Calculated properties

PtGe2 [Pnnm]
functional: r2SCAN meta-GGA
NN Ge–Ge separation: 2.50 Å
Pt–Ge nearest-neighbor distance: 2.52 Å

CsZnAlAs₂ [Cmme]
functional: r2SCAN+rVV10
mean atomic volume: 28.1 A^3/atom